Simulation summary

amorphous In-Ga-Zn oxide (In:Ga:Zn = 4:1:1), O atom (of a hydroxyl; neighbours In at 2.22 Å (which has 6 O), In at 2.28 Å (5 O), In at 2.30 Å (5 O); H at 1.007 Å; 1.01 Å from the defect) at interstitial H (charge +1; as a hydroxyl; nearest metals In at 2.7 Å, Ga at 2.7 Å, In at 2.7 Å, In at 2.8 Å and In at 2.9 Å) / r2SCAN with a full core hole (remark: such values missed their lab check; a learned potential made the glass) / O K-edge XAS onset shift vs. the same atom in the defect-free structure: 1.91 eV / centre-of-gravity shift of the O K-edge absorption spectrum with respect to the same atom in the defect-free cell: 1.00 eV